{"compound": "Na3Pm2(BO3)3", "space_group": "Amm2", "method": "DFT (r2SCAN)", "remark": "4f levels left out", "calculated minimum direct band gap [eV]": 4.49}